Simulation summary

Compound	Space group	Case	Theory	Remark	Result
a Si dangling bond (backed by one Ge, one O and one Si) near the interface of SiO2 on Si0.5Ge0.5(001) strained to Si	-	0.7 Å into the Si0.5Ge0.5 from interface 2, total charge 0, reaction: Si• + HF → Si-F + H	HSE06 hybrid DFT	one path at one site in one model; the released atom ends up bonded, not free; an end point may not be fully relaxed; more than one step, with one saddle converged; not checked against measurements	energy at the top of the minimum-energy path relative to the unreacted neutral dangling bond and isolated HF 0.73 eV
clean monoclinic ZrO2(001)	-	ordered monolayer of the sulfonic acid C12H26O3S (R-SO3H → RSO3* + H*, R = dodecyl, H* on a surface anion), 2.48 × 10¹⁴ molecules/cm², 2 per cell	r2SCAN+rVV10 on rev-vdW-DF2 geometries	not checked against measurements; the surface may rebuild to a lower form; includes a rearrangement of the surface	ΔE_rxn per molecule (vs uncoated surface + gas, negative if favourable) -3.96 eV
monoclinic HfO2	-	S dopant on an O site paired with a Sr dopant on a Hf site (S_O–Sr_Hf), charge +2, on the O site with 3 Hf at 2.04 to 2.14 Å, atom: Sr with 7 O at 2.22 to 2.82 Å and 1 S at 3.00 Å, part of the defect	r2SCAN ΔSCF	such values missed their lab check, which had only other elements	ΔE_B(Sr 3d) relative to Sr_Hf (q = -2) 2.50 eV; initial-state component of the Sr 3d XPS chemical shift, referenced to strontium substituting for hafnium in the -2 charge state 2.46 eV; core-hole screening contribution to the Sr 3d binding-energy shift with respect to substitutional Sr_Hf with charge -2 0.04 eV
amorphous SiO2 with an areal fluorine density of 4.1 atoms/nm²	-	etch step (*O)SiF3 + FNO(g) → *ONO + SiF4(g) (FNO breaking the last Si-O back bond; once the site has reacted with 2 HF), reacting Si initially has nearest neighbors F at 1.56, 1.57 and 1.57 Å and O at 1.60 Å and loses its bond to the one at 1.60 Å, 1.45 nm² cell	HSE06-D3(BJ)//r2SCAN+rVV10 with a CCSD(T) cluster correction	not checked against measurements; one patch of a glass that a learned potential made; one site of one small amorphous model; the surface is metastable, as it has a lower form	binding energy of the reactant to the surface (negative if bound) -0.37 eV; ΣE(isolated products) − ΣE(isolated reactants) 0.25 eV; ΔE_rxn from isolated reactants to adsorbed products (before desorption) 0.09 eV
the aqueous cleavage of the Si-Si bond of SiF3-SiH3 (a cluster model of silicon) by NH2O⁻	-	3 further explicit waters, etchant at 1 mol/L, associative path	ωB97M-V/SMD//B3LYP-D4	this method missed its lab check; the change with temperature is unreliable	Δ‡G at 80 °C (greatest increase from the reactants or any preceding local minimum) 47.3 kJ mol⁻¹; log10 of the pseudo-first-order Eyring rate constant per bond in s⁻¹ at 80 °C and 1 mol/L etchant 5.9
gas-phase protolysis Pt(CH3)3Cp + HI → Pt(CH3)2CpI + CH4	-	-	ωB97M-V//ωB97X-D3(BJ)	this method missed its lab check on activation energies	enthalpy of the singlet transition state for step 2 of 2 relative to the separated reactants at 298 K 82.5 kJ mol⁻¹
Ni	No. 225	[100] tensile deformation with full transverse and shear relaxation	GGA-PBEsol	-	magnetic moment per 1-atom cell at 12.5% tensile strain 0.63 μB
(0001) surface of AlN with three fluorine atoms for every four outermost aluminum atoms	-	surface F atom (bonded to Al; 0.1 Å below the adsorbate-free surface's top heavy atom; F-Al 1.67 Å; one of 3 alike) beside intact adsorbed SiMe3Cl, adsorbate coverage of 1.00 per nm²	r2SCAN on r2SCAN+rVV10 geometries	the slab has an unscreened polarization field; at best metastable, as a reacted form is lower; a bond of the surface opens	F Bader charge (ground state) -0.85 e; q_Bader(F) with the core hole (hole charge included) -0.02 e; range of initial-state F 1s core-level shifts among like atoms (max − min) 0.26 eV
hydroxylated bixbyite Y2O3(111) (3.1 bridging OH/nm²) after adsorption of 4.1 HCl/nm²	-	1.94 nm² supercell	r2SCAN+rVV10	a rebuilt layer, which a real surface needn't reach	avg. Bader partial charge, added Cl on 3 Y -0.80 e; mean Cl-Y bond distance for added Cl coordinated to 3 Y 2.895 angstrom
an extra W atom in amorphous SiOₓ with x = 1.5	-	mean over cells' lowest sites	PBEsol on r2SCAN geometries	not checked against measurements; the glass is a bond-switching model; inside a band	(2+/+) double donor level above the valence band -0.08 eV
H-Ge(111) surface with each top Ge atom singly terminated	-	etch step (*Ge)3GeH + I(g) → (*Ge)3Ge• + HI(g) (I• taking H), cell area 1.25 nm²	r2SCAN+rVV10	-	shift in the out-of-plane dipole per cell relative to the pre-step surface (positive toward vacuum, after reaction and loss of any volatile product) -0.03 e Å
third transition state in the aqueous oxidation of the Si-C bond of SiF3-CH2SiH3 (a cluster model of SiC or SiCO) by H2O2 with F⁻	-	3 further explicit waters, etchant at 1 mol/L, its parts already together, multistep oxidation; at this point: C-O forms, Si-C breaks and O-O breaks	ωB97M-V/SMD//B3LYP-D4	probably too high, as this functional overestimates saddles with a long O-O bond	WBI of the Si–C bond to the leaving group 0.51; intrinsic atomic orbital (IAO) charge on the Si center 1.91 e; leaving-carbon IAO charge -1.02 e
ZrB2	P6/mmm	V migration by the vacancy mechanism, on Zr's site, paired with a vacancy of Zr	r2SCAN meta-GGA	this method missed its lab check; may not be converged with the cell's size	activation energy of diffusion at a fixed vacancy concentration 5.24 eV
bixbyite In2O3	-	Ge dopant on an In site paired with a Mg dopant on an In site (Ge_In–Mg_In), q = +1, S = 1/2, 6-fold and 6-fold coordinated In sites with mean O–In distances of 2.18 and 2.19 Å, approximate C1 symmetry	PBEsol on HSE06 geometries	a lower, rearranged state exists	total germanium spin population 0.00 electrons; total indium spin population -0.01 electrons; total magnesium spin population -0.01 electrons; total oxygen spin population 1.02 electrons
adsorbate-free cubic-phase TaN(100) with structural distortion	-	surface N atom (bonded to 4 Ta, and to Hf of the adsorbate; 0.2 Å above the adsorbate-free surface's top heavy atom) beside intact adsorbed Hf(NEtMe)4, adsorbate coverage of 0.65 per nm²	r2SCAN+rVV10	the thin slab distorts; the surface is metastable, as it has a lower form	distance from N to its nearest bonded Ta neighbour 2.10 angstrom; longest N–Ta bond length 2.40 angstrom; surface–adsorbate N–Hf bond length 2.08 angstrom
gas-phase dissociation NbCl5(NCMe)⁺ → NbCl5 + MeCN⁺	-	NCMe: acetonitrile	ωB97M-V//ωB97X-D3(BJ)	not checked against measurements	dissociation energy (T = 0 K) 3.28 eV
2H-WS2	P63/mmc	N on S's site, 2H polytype, at the measured lattice, charge -1, C3v symmetry, local vibrational mode: the 2nd highest of 3, 2-fold degenerate	HSE06 hybrid DFT	-	harmonic frequency ω 592 cm-1
hafnon (HfSiO4)	-	Si-on-Hf antisite paired with an Y dopant on a Hf site (Si_Hf–Y_Hf), charge 0, spin 1/2, about Cs symmetry, nucleus: Hf with 8 O at 2.08 to 2.29 Å, 4.13 Å from the atom with the most spin	HSE06 hybrid DFT	a lower, rearranged state exists	spin density integrated over the atom's Voronoi cell 0.000 electrons
single W adatom on F-terminated Si(111) (one F per surface Si atom)	-	-	r2SCAN+rVV10	a lower site may have been missed; the adatom is metastable, as it's lower once it enters or rearranges the surface; an idealized termination	distance to the closest Si atom at the energetically most favorable site 2.36 angstrom; adatom height at the lowest-energy site, relative to the outermost atom of the clean surface -1.11 angstrom; Bader charge q in the most favorable site 0.16 e; abs(m_s) of the adatom from Hirshfeld partitioning, lowest-energy adsorption site 0.00 μB
gaseous Mo(O)MeCl	-	name: chloro(methyl)oxomolybdenum	binary-encounter-Bethe (BEB) theory on G0W0 levels//ωB97X-D3(BJ)	not checked against measurements	total cross section for ionization by electron impact at 10 eV 0.0779 Å²; total cross section for ionization by electron impact at 12 eV 0.461 Å²; total cross section for ionization by electron impact at 15 eV 1.99 Å²; total cross section for ionization by electron impact at 20 eV 5.11 Å²; total cross section for ionization by electron impact at 30 eV 9.17 Å²; total cross section for ionization by electron impact at 50 eV 12.4 Å²
F⁻-induced Zr–N scission under aqueous conditions in the Zr(OH)3-NH2 cluster model of an oxidized zirconium nitride surface	-	extra explicit waters: 3, etchant: 1 M, path: new group binds to the metal first	ωB97M-V/SMD//B3LYP-D4	this method missed its lab check; includes the metal's uptake of water; the metal may hold too few waters	ΔG‡(TS1) vs. separated reactants (Zr–F formation, 25 °C) -55.5 kJ mol⁻¹
[Mn(C2H3O2)(OH)(H2O)4](aq)	-	distorted octahedral, sextet, ligand bound by 1 carboxyl O; ligand, in any protonation state: acetate	B3LYP-D4/C-PCM with no outer waters	-	O–H bond length for the most positively charged H 0.971 angstrom; E_ZPE 417.2 kJ mol⁻¹; coordination number of Mn 6
clean (110) facet of NiAl	-	ordered monolayer of the carboxylic acid C7H5F9O2 (R-COOH → RCOO* + ½ H2, R = 1H,1H,2H,2H-perfluorohexyl), 2.89 × 10¹⁴ molecules/cm², 1 per cell	rev-vdW-DF2	this kind of calculation missed its lab check; such tilts were far too large	tilt angle of the tails relative to the surface normal 53 deg
amorphous In-Zn-O with In:Zn = 1:3	-	Zn atom (bonded to 4 O; 2.78 Å from the defect) at an O vacancy (charge +2; the missing O was bonded to 1 In and 3 Zn; nearest metals Zn at 2.1 Å, Zn at 2.1 Å, In at 2.5 Å, Zn at 2.8 Å and In at 3.3 Å)	LAK on r2SCAN geometries	such values missed their lab check; a learned potential made the glass	⁶⁷Zn NQCC (C_Q) 34.0 MHz